Simulation summary

Bi3Sb3Se3Te2S4, sheet
functional: HSE06 hybrid DFT
remark: doubtful: it includes the strain energy of another functional's geometry
mixing enthalpy ΔH_mix with respect to BiSbSeTe2 and BiSbSeS2 in the same 2D structure: 1.660 meV/atom